Calculations on gaseous NbI5 (name: niobium pentaiodide) with ωB97X-D3(BJ) yield a ZPE of 0.098 eV, a harmonic frequency of the softest vibrational mode of 13 cm-1 and a highest ν_harm of 275 cm-1.
Calculations on gaseous SbCl3(PH3)⁻ (doublet, in loosely held pieces, anion of: trichloro(phosphine)antimony) with ωB97X-D3(BJ) yield a ZPE of 0.766 eV, a harmonic frequency of the softest vibrational mode of 19 cm-1 and a highest ν_harm of 2495 cm-1.
Calculations on gaseous SO2F2⁻ (doublet, anion of: sulfuryl fluoride) with ωB97X-D3(BJ) yield a ZPE of 0.323 eV, a harmonic frequency of the softest vibrational mode of 195 cm-1 and a highest ν_harm of 1329 cm-1.
With ωB97X-D3(BJ), we obtain for gaseous Rh(CO)(PMe3)⁻ (singlet, anion of: carbonyl(trimethylphosphine)rhodium) a ZPE of 3.307 eV.
With ωB97X-D3(BJ), we obtain for gaseous CrF⁺ (quintet, cation of: chromium monofluoride) a ZPE of 0.050 eV and a harmonic frequency of 801 cm-1.
Calculations on gaseous ZrCl3⁺ (singlet, cation of: zirconium trichloride) with ωB97X-D3(BJ) yield a ZPE of 0.109 eV.
With ωB97X-D3(BJ), we obtain for gaseous IrOF3 (name: trifluorooxoiridium) a ZPE of 0.270 eV, a harmonic frequency of the softest vibrational mode of 64 cm-1 and a highest ν_harm of 1135 cm-1.
With ωB97X-D3(BJ), we obtain for gaseous P(SH)3 (name: tris(sulfanyl)phosphine) a ZPE of 0.841 eV, a harmonic frequency of the softest vibrational mode of 135 cm-1 and a highest ν_harm of 2736 cm-1.
Calculations on gaseous SiMeCl3⁺ (doublet, cation of: trichloro(methyl)silane) with ωB97X-D3(BJ) yield a ZPE of 1.103 eV, a harmonic frequency of the softest vibrational mode of 132 cm-1 and a highest ν_harm of 3244 cm-1.
Calculations on gaseous InMe2(NC4H8)⁻ (doublet, anion of: dimethyl(pyrrolidino)indium) with ωB97X-D3(BJ) yield a ZPE of 5.092 eV.
Calculations on gaseous AsMe2(NCO) (name: (isocyanato)dimethylarsine) with ωB97X-D3(BJ) yield a ZPE of 2.402 eV.
With ωB97X-D3(BJ), we obtain for gaseous Si(CH2SiMe3)Cl3⁻ (doublet, anion of: trichloro(trimethylsilylmethyl)silane) a ZPE of 3.905 eV.
With ωB97X-D3(BJ), we obtain for gaseous Se(OH)2⁺ (doublet, cation of: dihydroxoselenium) a ZPE of 0.730 eV, a harmonic frequency of the softest vibrational mode of 134 cm-1 and a highest ν_harm of 3726 cm-1.
With ωB97X-D3(BJ), we obtain for gaseous TiHF (name: fluorohydridotitanium) a ZPE of 0.165 eV.
With ωB97X-D3(BJ), we obtain for gaseous Y(iPr-fmd)2⁺ (singlet, cation of: bis(N,N'-diisopropylformamidinato)yttrium) a ZPE of 11.841 eV.
Calculations on gaseous LuBr3⁻ (doublet, anion of: lutetium tribromide) with ωB97X-D3(BJ) yield a ZPE of 0.047 eV.
With ωB97X-D3(BJ), we obtain for gaseous TeMe(vinyl) (name: methyl(vinyl)tellurium) a ZPE of 2.165 eV.
With ωB97X-D3(BJ), we obtain for gaseous Hf(OH) (name: hydroxohafnium) a ZPE of 0.320 eV.
Calculations on gaseous FeF2(CO)4⁻ (doublet, rearranged, anion of: tetracarbonyldifluoroiron) with ωB97X-D3(BJ) yield a ZPE of 1.012 eV.
With ωB97X-D3(BJ), we obtain for gaseous SnCl(OH)⁻ (doublet, anion of: chloro(hydroxo)tin) a ZPE of 0.357 eV.
Calculations on gaseous PMe2Ph⁺ (doublet, cation of: dimethyl(phenyl)phosphine) with ωB97X-D3(BJ) yield a ZPE of 4.581 eV.
With ωB97X-D3(BJ), we obtain for gaseous GaCl3(C2H4)⁻ (doublet, anion of: trichloro(ethylene)gallium) a ZPE of 1.483 eV.
With ωB97X-D3(BJ), we obtain for gaseous Lu(OH)2 (name: dihydroxolutetium) a ZPE of 0.672 eV, a harmonic frequency of the softest vibrational mode of 116 cm-1 and a highest ν_harm of 4013 cm-1.
Calculations on gaseous Mo(NtBu)2Br (name: bromobis(tert-butylimido)molybdenum) with ωB97X-D3(BJ) yield a ZPE of 6.959 eV.